Mn at the Σ5 CSL twist boundary on the (001) plane of fcc Ir, sitting substitutionally on Ir positions, solute excess counted as 1.35 solute atoms per nm² by r²SCAN → shortest Mn-Ir distance 2.76 Å, Bader charge of the Mn solute 1.04 e, expansion normal to the boundary, relative to the clean one 0.00 Å, magnetic moment of the Mn solute 3.81 μB